First-principles data

Q: What does LDA give for Cs3AgAuI (space group I4/mmm) (remark: doubtful: it includes the strain energy of another functional's geometry)?
A: The energy of mixing ΔE_mix (reference states: Cs3Au2I and Cs3Ag2I, both in space group P4/mmm) is 1.889 meV atom⁻¹.